First-principles data

1. the gas-phase reaction Co(dmamp)2 → Co(dmamp) + dmamp, dmamp: 1-dimethylamino-2-methyl-2-propoxo: a collision-limit estimate on r2SCAN-D4//PBE0-D3(BJ) (remark: not checked against measurements) log10 of an upper bound on the high-pressure rate constant in s⁻¹ (200 °C) -28.4, log10 of an upper bound on the high-pressure rate constant in s⁻¹ (300 °C) -19.5, log10 of an upper bound on the high-pressure rate constant in s⁻¹ (400 °C) -13.2
2. the gas-phase reaction PMe2(NEt2) → PMe2 + NEt2: a collision-limit estimate on CCSD(T)//PBE0-D3(BJ) (remark: not checked against measurements) log10 of an upper bound on the high-pressure rate constant in s⁻¹ (200 °C) -11.9, log10 of an upper bound on the high-pressure rate constant in s⁻¹ (300 °C) -6.4, log10 of an upper bound on the high-pressure rate constant in s⁻¹ (400 °C) -2.5
3. gas-phase reaction [ZrF4]2 → 2 ZrF4: a collision-limit estimate on r2SCAN-D4//PBE0-D3(BJ) (remark: not checked against measurements) log10 of an upper bound on the high-pressure rate constant in s⁻¹ (200 °C) 6.9, log10 of an upper bound on the high-pressure rate constant in s⁻¹ (300 °C) 8.8, log10 of an upper bound on the high-pressure rate constant in s⁻¹ (400 °C) 10.1
4. the gas-phase reaction Pt(CO)3(PH3) → Pt(CO)2(PH3) + CO: a collision-limit estimate on PBE0-D3(BJ) (remark: not checked against measurements; at the collision or kT/h limit) log10 of an upper bound on the high-pressure rate constant in s⁻¹ (400 °C) 13.1
5. gas-phase reaction W(iPr)Cl5 → WCl5 + iPr: a collision-limit estimate on PBE0-D3(BJ) (remark: not checked against measurements; spin-orbit coupling is treated only roughly) log10 of an upper bound on the high-pressure rate constant in s⁻¹ (200 °C) 11.9
6. gas-phase reaction SiMe3(NiPr2) → SiMe3 + NiPr2: a collision-limit estimate on CCSD(T)//PBE0-D3(BJ) (remark: not checked against measurements) log10 of an upper bound on the high-pressure rate constant in s⁻¹ (200 °C) -22.3, log10 of an upper bound on the high-pressure rate constant in s⁻¹ (300 °C) -14.9, log10 of an upper bound on the high-pressure rate constant in s⁻¹ (400 °C) -9.8
7. gas-phase reaction Cd(OMe)2 → Cd(OMe) + OMe: a collision-limit estimate on CCSD(T)//PBE0-D3(BJ) (remark: not checked against measurements) log10 of an upper bound on the high-pressure rate constant in s⁻¹ (200 °C) -12.3, log10 of an upper bound on the high-pressure rate constant in s⁻¹ (300 °C) -6.9, log10 of an upper bound on the high-pressure rate constant in s⁻¹ (400 °C) -3.1
8. the gas-phase reaction PbCl3 → PbCl2 + Cl: a collision-limit estimate on ωB97M-V//PBE0-D3(BJ) (remark: not checked against measurements) log10 of an upper bound on the high-pressure rate constant in s⁻¹ (200 °C) 4.6, log10 of an upper bound on the high-pressure rate constant in s⁻¹ (300 °C) 6.7, log10 of an upper bound on the high-pressure rate constant in s⁻¹ (400 °C) 8.1
9. gas-phase reaction BH2(NH2) → BH(NH2) + H: a collision-limit estimate on r2SCAN-D4//PBE0-D3(BJ) (remark: not checked against measurements) log10 of an upper bound on the high-pressure rate constant in s⁻¹ (200 °C) -29.5, log10 of an upper bound on the high-pressure rate constant in s⁻¹ (300 °C) -21.4, log10 of an upper bound on the high-pressure rate constant in s⁻¹ (400 °C) -15.6
10. the gas-phase reaction Ba(allyl)2 → Ba(allyl) + allyl: a collision-limit estimate on PBE0-D3(BJ) (remark: not checked against measurements) log10 of an upper bound on the high-pressure rate constant in s⁻¹ (200 °C) -6.6, log10 of an upper bound on the high-pressure rate constant in s⁻¹ (300 °C) -2.2, log10 of an upper bound on the high-pressure rate constant in s⁻¹ (400 °C) 0.9
11. the gas-phase reaction SbMe2F → SbMe2 + F: a collision-limit estimate on PBE0-D3(BJ) (remark: not checked against measurements) log10 of an upper bound on the high-pressure rate constant in s⁻¹ (200 °C) -32.3, log10 of an upper bound on the high-pressure rate constant in s⁻¹ (300 °C) -23.8, log10 of an upper bound on the high-pressure rate constant in s⁻¹ (400 °C) -17.8
12. gas-phase reaction NbF5(AsH3) → NbF5 + AsH3: a collision-limit estimate on PBE0-D3(BJ) (remark: not checked against measurements; at the collision or kT/h limit) log10 of an upper bound on the high-pressure rate constant in s⁻¹ (200 °C) 13.0
13. gas-phase reaction InMe2(SiH3) → InMe2 + SiH3: a collision-limit estimate on r2SCAN-D4//PBE0-D3(BJ) (remark: not checked against measurements) log10 of an upper bound on the high-pressure rate constant in s⁻¹ (200 °C) -9.2, log10 of an upper bound on the high-pressure rate constant in s⁻¹ (300 °C) -4.6, log10 of an upper bound on the high-pressure rate constant in s⁻¹ (400 °C) -1.3
14. gas-phase reaction Rh(allyl)(chd) → Rh(chd) + allyl, chd: 1,3-cyclohexadiene: a collision-limit estimate on r2SCAN-D4//PBE0-D3(BJ) (remark: not checked against measurements; a structure keeps a stray imaginary mode) log10 of an upper bound on the high-pressure rate constant in s⁻¹ (200 °C) -17.4, log10 of an upper bound on the high-pressure rate constant in s⁻¹ (300 °C) -10.8, log10 of an upper bound on the high-pressure rate constant in s⁻¹ (400 °C) -6.2
15. gas-phase reaction WCp(CO)2(NO) → WCp(CO)2 + NO: a collision-limit estimate on r2SCAN-D4//PBE0-D3(BJ) (remark: not checked against measurements; a ground state's spin is unsure) log10 of an upper bound on the high-pressure rate constant in s⁻¹ (200 °C) -27.2, log10 of an upper bound on the high-pressure rate constant in s⁻¹ (300 °C) -19.0, log10 of an upper bound on the high-pressure rate constant in s⁻¹ (400 °C) -13.3
16. gas-phase reaction Mn(EtCp)2 → Mn(EtCp) + EtCp: a collision-limit estimate on PBE0-D3(BJ) (remark: not checked against measurements; the functionals disagree widely; a ground state's spin is unsure) log10 of an upper bound on the high-pressure rate constant in s⁻¹ (200 °C) -5.4, log10 of an upper bound on the high-pressure rate constant in s⁻¹ (300 °C) -0.6, log10 of an upper bound on the high-pressure rate constant in s⁻¹ (400 °C) 2.8
17. gas-phase reaction WF5(NH2) → WF5 + NH2: a collision-limit estimate on CCSD(T)//PBE0-D3(BJ) (remark: not checked against measurements) log10 of an upper bound on the high-pressure rate constant in s⁻¹ (200 °C) -17.4, log10 of an upper bound on the high-pressure rate constant in s⁻¹ (300 °C) -11.1, log10 of an upper bound on the high-pressure rate constant in s⁻¹ (400 °C) -6.6
18. gas-phase reaction Ti(OMe)4(NHMe2) → Ti(OMe)4 + HNMe2: a collision-limit estimate on ωB97M(2)//PBE0-D3(BJ) (remark: not checked against measurements; at the collision or kT/h limit) log10 of an upper bound on the high-pressure rate constant in s⁻¹ (300 °C) 13.1
19. gas-phase reaction InMe2(dmae) → InMe2 + dmae, dmae: 2-dimethylaminoethoxo: a collision-limit estimate on PBE0-D3(BJ) (remark: not checked against measurements) log10 of an upper bound on the high-pressure rate constant in s⁻¹ (200 °C) -19.6, log10 of an upper bound on the high-pressure rate constant in s⁻¹ (300 °C) -12.6, log10 of an upper bound on the high-pressure rate constant in s⁻¹ (400 °C) -7.7
20. the gas-phase reaction RhCp(CO)(SMe2) → RhCp(CO) + Me2S: a collision-limit estimate on PBE0-D3(BJ) (remark: not checked against measurements; a ground state's spin is unsure) log10 of an upper bound on the high-pressure rate constant in s⁻¹ (200 °C) -0.2, log10 of an upper bound on the high-pressure rate constant in s⁻¹ (300 °C) 3.2, log10 of an upper bound on the high-pressure rate constant in s⁻¹ (400 °C) 5.6
21. gas-phase reaction BBr3(NHMe2) → BBr3 + HNMe2: a collision-limit estimate on ωB97M(2)//PBE0-D3(BJ) (remark: not checked against measurements) log10 of an upper bound on the high-pressure rate constant in s⁻¹ (200 °C) 2.6, log10 of an upper bound on the high-pressure rate constant in s⁻¹ (300 °C) 5.4, log10 of an upper bound on the high-pressure rate constant in s⁻¹ (400 °C) 7.4
22. gas-phase reaction ZnCl(acac) → Zn(acac) + Cl, acac: acetylacetonato: a collision-limit estimate on PBE0-D3(BJ) (remark: not checked against measurements) log10 of an upper bound on the high-pressure rate constant in s⁻¹ (200 °C) -31.8, log10 of an upper bound on the high-pressure rate constant in s⁻¹ (300 °C) -23.3, log10 of an upper bound on the high-pressure rate constant in s⁻¹ (400 °C) -17.3
23. gas-phase reaction TiF4 → TiF3 + F: a collision-limit estimate on r2SCAN-D4//PBE0-D3(BJ) (remark: not checked against measurements) log10 of an upper bound on the high-pressure rate constant in s⁻¹ (200 °C) -46.5, log10 of an upper bound on the high-pressure rate constant in s⁻¹ (300 °C) -35.3, log10 of an upper bound on the high-pressure rate constant in s⁻¹ (400 °C) -27.4
24. gas-phase reaction NbEtCl4 → NbCl4 + Et: a collision-limit estimate on PBE0-D3(BJ) (remark: not checked against measurements) log10 of an upper bound on the high-pressure rate constant in s⁻¹ (200 °C) 3.5, log10 of an upper bound on the high-pressure rate constant in s⁻¹ (300 °C) 6.3, log10 of an upper bound on the high-pressure rate constant in s⁻¹ (400 °C) 8.2
25. gas-phase reaction GaF2(OH) → GaF(OH) + F: a collision-limit estimate on PBE0-D3(BJ) (remark: not checked against measurements) log10 of an upper bound on the high-pressure rate constant in s⁻¹ (200 °C) -37.3, log10 of an upper bound on the high-pressure rate constant in s⁻¹ (300 °C) -27.8, log10 of an upper bound on the high-pressure rate constant in s⁻¹ (400 °C) -21.2
26. gas-phase reaction [Y(nPr)3]2 → 2 Y(nPr)3: a collision-limit estimate on r2SCAN-D4//PBE0-D3(BJ) (remark: not checked against measurements) log10 of an upper bound on the high-pressure rate constant in s⁻¹ (200 °C) -2.0, log10 of an upper bound on the high-pressure rate constant in s⁻¹ (300 °C) 1.7, log10 of an upper bound on the high-pressure rate constant in s⁻¹ (400 °C) 4.3
27. the gas-phase reaction Mg(OH)2 → Mg(OH) + OH: a collision-limit estimate on CCSD(T)//PBE0-D3(BJ) (remark: not checked against measurements) log10 of an upper bound on the high-pressure rate constant in s⁻¹ (200 °C) -33.1, log10 of an upper bound on the high-pressure rate constant in s⁻¹ (300 °C) -24.4, log10 of an upper bound on the high-pressure rate constant in s⁻¹ (400 °C) -18.3
28. gas-phase reaction GePh4 → GePh3 + Ph: a collision-limit estimate on PBE0-D3(BJ) (remark: not checked against measurements) log10 of an upper bound on the high-pressure rate constant in s⁻¹ (200 °C) -19.6, log10 of an upper bound on the high-pressure rate constant in s⁻¹ (300 °C) -12.6, log10 of an upper bound on the high-pressure rate constant in s⁻¹ (400 °C) -7.7
29. gas-phase reaction InMe3(NH3) → InMe3 + NH3: a collision-limit estimate on ωB97M(2)//PBE0-D3(BJ) (remark: not checked against measurements) log10 of an upper bound on the high-pressure rate constant in s⁻¹ (200 °C) 10.0, log10 of an upper bound on the high-pressure rate constant in s⁻¹ (300 °C) 11.2, log10 of an upper bound on the high-pressure rate constant in s⁻¹ (400 °C) 12.0
30. the gas-phase reaction Zr(NHMe)(OMe)3 → Zr(OMe)3 + NHMe: a collision-limit estimate on ωB97M-V//PBE0-D3(BJ) (remark: not checked against measurements) log10 of an upper bound on the high-pressure rate constant in s⁻¹ (200 °C) -22.0, log10 of an upper bound on the high-pressure rate constant in s⁻¹ (300 °C) -14.7, log10 of an upper bound on the high-pressure rate constant in s⁻¹ (400 °C) -9.6
31. gas-phase reaction GaCpCl2 → GaCl2 + Cp: a collision-limit estimate on ωB97M(2)//PBE0-D3(BJ) (remark: not checked against measurements) log10 of an upper bound on the high-pressure rate constant in s⁻¹ (200 °C) -9.7, log10 of an upper bound on the high-pressure rate constant in s⁻¹ (300 °C) -4.6, log10 of an upper bound on the high-pressure rate constant in s⁻¹ (400 °C) -1.0
32. gas-phase reaction Nb(NtBu)Cl3 → Nb(NtBu)Cl2 + Cl: a collision-limit estimate on ωB97M-V//PBE0-D3(BJ) (remark: not checked against measurements) log10 of an upper bound on the high-pressure rate constant in s⁻¹ (200 °C) -30.1, log10 of an upper bound on the high-pressure rate constant in s⁻¹ (300 °C) -21.6, log10 of an upper bound on the high-pressure rate constant in s⁻¹ (400 °C) -15.7